Computed values

At the RPA@r2SCAN level, Al2H5F (#5) shows a mixing energy relative to AlH3 and AlF3 in the R-3c structure of 22.31 meV per atom.